{"formula": "NiSiTh", "sg": "I41md", "xc": "r²SCAN", "electronic DOS in a window of about ±0.2 eV centered on the Fermi energy [states/eV per atom]": 0.772}
{"formula": "Pd5Ag", "sg": "Cmmm", "xc": "r2SCAN+D3(BJ)-ATM+SOC", "electronic DOS in a window of about ±0.2 eV centered on the Fermi energy [states/eV per atom]": 1.349}
{"formula": "NNi6Pd2 (111)", "sg": "Fm-3m", "case": "4.2 Å film", "xc": "r2SCAN+rVV10", "remark": "doubtful", "electronic DOS in a window of about ±0.2 eV centered on the Fermi energy [states/eV per atom]": 1.323}
{"formula": "Ga2La3Ni4 (010)", "sg": "C2/m", "case": "6.3 Å film", "xc": "LDA", "electronic DOS in a window of about ±0.2 eV centered on the Fermi energy [states/eV per atom]": 0.836}
{"formula": "Ge2LaPtRh", "case": "(100) slab, about 8 Å thick (on the ordered crystal's own axes)", "xc": "GGA-PBEsol", "electronic DOS in a window of about ±0.2 eV centered on the Fermi energy [states/eV per atom]": 0.650}
{"formula": "AlPd2Sr (11-20)", "sg": "R-3m", "case": "8.7 Å film", "xc": "optPBE-vdW", "electronic DOS in a window of about ±0.2 eV centered on the Fermi energy [states/eV per atom]": 0.520}
{"formula": "211 MAX phase AlCTa2 (10-10)", "case": "8.0 Å film", "xc": "r²SCAN", "electronic DOS in a window of about ±0.2 eV centered on the Fermi energy [states/eV per atom]": 0.491}
{"formula": "Mo2Ta5 (100)", "sg": "I4/mmm", "case": "4.8 Å film", "xc": "HSE", "remark": "doubtful", "electronic DOS in a window of about ±0.2 eV centered on the Fermi energy [states/eV per atom]": 0.703}
{"formula": "LaIrAl", "case": "(010) film, about 8 Å thick (on the ordered crystal's own axes)", "xc": "r²SCAN", "electronic DOS in a window of about ±0.2 eV centered on the Fermi energy [states/eV per atom]": 0.648}
{"formula": "Mn3Nb2Ta (110)", "sg": "P4/mmm", "case": "6.4 Å film", "xc": "AM05", "electronic DOS in a window of about ±0.2 eV centered on the Fermi energy [states/eV per atom]": 1.004, "DOS spin polarization near EF [%]": -46.66, "largest atomic spin magnetic moment [μB]": 1.998}
{"formula": "Nb2Ta (001)", "sg": "I4/mmm", "case": "19.7 Å film", "xc": "r²SCAN", "electronic DOS in a window of about ±0.2 eV centered on the Fermi energy [states/eV per atom]": 1.173}
{"formula": "Sc2ZrPd3", "sg": "P4/mmm", "xc": "HSE", "electronic DOS in a window of about ±0.2 eV centered on the Fermi energy [states/eV per atom]": 0.676}